DFT results

## scheelite-type SrMoO4 in I41/a
HSE results
calculated direct band gap: 5.25 eV
calculated band gap including spin-orbit coupling: 5.24 eV

## monoclinic GdBiV₅O₁₄(AsO₄) in C2, no. 5
HSE results
calculated direct band gap: 3.97 eV

## ZnGeBr6 in C2/c
HSE results
calculated direct band gap: 4.30 eV
calculated band gap including spin-orbit coupling: 4.15 eV

## orthorhombic sodium gallate (NaGaO₂) in Pnma, no. 62
HSE results
calculated direct band gap: 4.26 eV